First-principles data

Task: estimate the PBE+D3(BJ) result for Ga1 In3 S1 Se3 [P3m1].
Answer: calculated widest gap near the Fermi level 0.496 eV and calculated gap between filled and empty levels 0.496 eV

Q: What does DFT-PBEsol give for In4 P3 Sb1 [I-42m]?
A: The bulk modulus is 59 GPa.

Q: What does PET-MAD-S 1.6+D3(BJ) (machine-learned potential) give for Ca2HfZrS6 [R3]?
A: The volume is 23.3 Å³ per atom.

Q: What does DFT-PBEsol give for the (100) surface of Br1 H1 O1 Pb1 [Pnma] (7.3 Å thick film)?
A: The surface energy is 0.32 J/m².

Task: estimate the rSCAN result for the (100) surface of Al2 Nb1 Ru1 [I-4m2] (3.9 Å thick film).
Answer: density of states within about 0.2 eV of the Fermi level 0.902 states/eV per atom

Q: What does DFT-PBEsol give for the (101) surface of Sm2O2Te [I4/mmm] (7.5 Å film)?
A: The mean distance to the nearest neighbour is 2.399 Å, the distance between the film's outermost nuclei is 5.867 Å and the shortest distance between two atoms is 2.144 Å.

Task: estimate the DFT-PBE result for a (110) thin film of Au1 Lu1 Sn1 (thickness of about 7 Å, with substitution of the outermost Au by Hg).
Answer: density of states within about 0.2 eV of the Fermi level 0.554 states/eV per atom

Task: estimate the PET-OMat-S (machine-learned potential) result for the (11-20) surface of Na2 Nb1 O6 Ta1 [R-3] (5.5 Å thick film).
Answer: surface energy 0.68 J/m²

Task: estimate the r2SCAN+rVV10 result for the (110) surface of Heusler VMn2Al [Fm-3m] (8.2 Å film) (remark: doubtful).
Answer: density of states within about 0.2 eV of the Fermi level 0.545 states/eV per atom, spin polarisation near the Fermi level -7.07 % and largest spin moment on one atom 3.326 μB

Task: estimate the DFT-r2SCAN result for gold on the cadmium site in Cd1 Hg1 S2 [P-4m2] (sublattice concentration 1/8).
Answer: substitution energy 2.54 eV

Q: What does PET-OMat-S (machine-learned potential) give for Bi1 S3 Sb1 Y4 [P-6m2]?
A: The energy of formation is -1.46 eV per atom.

Task: estimate the DFT-PBEsol result for the (100) surface of Ti1 Zr1 [Pmmn] (6.1 Å thick film).
Answer: surface energy 1.84 J/m²

Q: What does PET-MAD-S 1.6 (machine-learned potential) give for Ge1 N4 Si1 Zn2 [Pc]?
A: The bulk modulus is 191 GPa.

Q: What does DFT-PBEsol give for gallium on the silicon site (site 2 of 2) in Ge7 Si1 [P3m1] (sublattice concentration 1/6)?
A: The substitution energy is 0.10 eV.

Q: What does SevenNet-l3i5 (machine-learned potential) give for Cd1 In4 Mg1 O8 [F-43m]?
A: The bulk modulus is 134 GPa.

Q: What does DFT-PBEsol give for a neutral cerium vacancy in Ce1 Co2 Si2 [I4/mmm] (relative to the pure elements, supercell of 25 atoms)?
A: The defect formation energy is 4.31 eV.

Q: What does DFT (LDA) give for the (11-20) surface of δ-AuSn (4.3 Å thick film)?
A: The density of states within about 0.4 eV of the Fermi level is 0.430 states/eV per atom.

Task: estimate the DFT-HSE06 result for GeSb2Se4 [R3m] (remark: doubtful: the step to a band edge, which was taken from another method's bands, may not hold here).
Answer: calculated smallest direct gap 0.289 eV

Q: What does DFT-PBE give for the (110) surface of Fe$_3$Al (triiron aluminide) [Fm-3m] (4.1 Å thick film)?
A: The density of states within about 0.2 eV of the Fermi level is 0.794 states/eV per atom, the spin polarisation near the Fermi level is -15.46 % and the largest spin moment on one atom is 2.429 μB.

Task: estimate the DFT-PBEsol result for a neutral lithium-on-tantalum antisite in ferroelectric lithium metatantalate [R3c] (40 atoms per supercell).
Answer: mean outward shift of the defect site's first shell of neighbours 0.099 Å and largest shift of a host atom 0.255 Å

Q: What does DFT (LDA) give for the (11-20) surface of C2 Si1 Ta1 [P3m1] (4.8 Å thick film) (remark: doubtful: it includes the strain energy of another functional's geometry)?
A: The surface energy is 2.35 J/m².

Q: What does MACE-MPA-0 (machine-learned potential) give for a neutral Ti-on-Zr antisite in ZrTiO4 [Pmc21] (24-atom cell, from the pure elements) (remark: doubtful)?
A: The defect formation energy is 0.57 eV.

Q: What does DFT-PBE give for zirconium on the scandium site in Hf3 Sc1 [P6$_3$/mmc] (sublattice concentration 1/6)?
A: The density of states within about 0.4 eV of the Fermi level is 0.903 states/eV per atom.

Task: estimate the DFT-PBEsol result for Pb6 S1 Se2 Te3 [C2/m].
Answer: lattice constant a 7.634 Å, lattice constant b 13.22 Å, lattice constant c 7.627 Å, density 8.310 g/cm³, mean distance to the nearest neighbour 3.050 Å and β of the conventional cell 109.5 °

Task: estimate the PET-OMat-S+D3(BJ) (machine-learned potential) result for an ultrathin sheet of 2H-stannic sulfide (1-layer slab).
Answer: cleavage energy 0.31 J/m²

Task: estimate the SevenNet-0 (machine-learned potential) result for the (11-20) surface of Ga2 N1 P1 [R3m] (7.0 Å thick film).
Answer: surface energy 0.37 J/m²

Q: What does DFT-PBEsol give for the (100) surface of Co1 Fe3 Ni3 [Imm2] (3.7 Å thick film)?
A: The density of states within about 0.2 eV of the Fermi level is 1.229 states/eV per atom, the spin polarisation near the Fermi level is -71.74 % and the largest spin moment on one atom is 2.819 μB.

Q: What does HSE06@PBE give for Al2 As1 In1 P2 [Imm2]?
A: The calculated band gap is 1.88 eV.

Q: What does DFT-PBEsol give for V substituting for Ta in TaNbWP3 [P3m1] (1 in 4)?
A: The density of states within about 0.4 eV of the Fermi level is 0.360 states/eV per atom.

Q: What does PBE+D3(BJ) give for an ultrathin sheet of Ge2 S5 Se3 Sn2 (remark: doubtful)?
A: The ionization potential is 6.39 eV.

Q: What does r2SCAN+rVV10 give for I1 Mo1 P1 [P6$_3$mc]?
A: The energy of formation is -0.10 eV per atom.

Task: estimate the DFT-PBEsol result for a neutral ruthenium vacancy in Ru3 Sb1 [Pm-3m] (supercell size: 32 atoms, chemical potential limit: Sb-rich).
Answer: defect formation energy 0.91 eV